Calculated properties

Q: What does DFT-r2SCAN give for yttrium manganese nitride (Y4MnN5) (space group C2/m)?
A: The density is 5.92 g/cm³, the energy above competing phases is 5 meV/atom and the cohesive energy is 6.05 eV/atom.

Q: What does r2SCAN+rVV10 give for Ca3C3Te (space group Cmcm)?
A: The density is 2.99 g/cm³ and the cohesive energy is 5.25 eV/atom.

Task: estimate the r2SCAN+rVV10 result for tin tantalum oxide (SnTaO4) (space group C2/c).
Answer: density 7.96 g/cm³, energy above competing phases 3 meV/atom and cohesive energy 6.45 eV/atom

Task: estimate the DFT-r2SCAN result for Th4NiC2N2 (space group I4/mmm).
Answer: density 11.02 g/cm³, energy above competing phases -16 meV/atom, cohesive energy 6.95 eV/atom and states at Fermi level 0.25 per eV per atom

Task: estimate the DFT-r2SCAN result for yttrium gold oxide (YAu3O3) (space group R-3c).
Answer: density 10.47 g/cm³, energy above competing phases 148 meV/atom and cohesive energy 4.61 eV/atom

Q: What does r2SCAN+rVV10 give for Hf2S5 (space group P-1)?
A: The density is 5.41 g/cm³, the energy above competing phases is 54 meV/atom and the cohesive energy is 5.62 eV/atom.

Q: What does DFT-r2SCAN give for Hf2B (space group P-3m1)?
A: The density is 11.26 g/cm³, the energy above competing phases is 219 meV/atom, the cohesive energy is 6.62 eV/atom and the states at Fermi level is 0.46 per eV per atom.

Task: estimate the DFT-r2SCAN result for SrYMgZr2N5 (space group P3m1).
Answer: density 5.41 g/cm³, energy above competing phases 70 meV/atom and cohesive energy 5.89 eV/atom

Task: estimate the DFT-r2SCAN result for cobalt beryllium oxide (CoBe3O) (space group P-4m2).
Answer: density 4.09 g/cm³, cohesive energy 4.81 eV/atom and states at Fermi level 0.202 per eV per atom

Q: What does DFT-r2SCAN give for copper zirconium oxide (CuZr2O5) (space group P212121)?
A: The density is 5.50 g/cm³, the energy above competing phases is 127 meV/atom and the cohesive energy is 6.56 eV/atom.

Task: estimate the DFT-r2SCAN result for magnesium zinc oxide (Mg3ZnO4) (space group P-6m2).
Answer: density 3.79 g/cm³, energy above competing phases 61 meV/atom and cohesive energy 4.82 eV/atom

Task: estimate the r2SCAN+rVV10 result for tetragonal thallium indium selenide (space group I4/mcm).
Answer: density 7.11 g/cm³, energy above competing phases -41 meV/atom and cohesive energy 3.27 eV/atom
In experiments on it, the density is 7.18 g/cm³ (tetragonal, single crystal, 293 K).